DFT results

According to optB88-vdW//rev-vdW-DF2, BH2Cl(ads) on Mo(110) (remark: the same calculation in rev-vdW-DF2 missed its lab check on binding energies) has a harmonic free energy of adsorption at 10 Pa (200 °C) of -1.32 eV, a harmonic free energy of adsorption at 10 Pa (300 °C) of -1.06 eV and a harmonic free energy of adsorption at 10 Pa (400 °C) of -0.80 eV.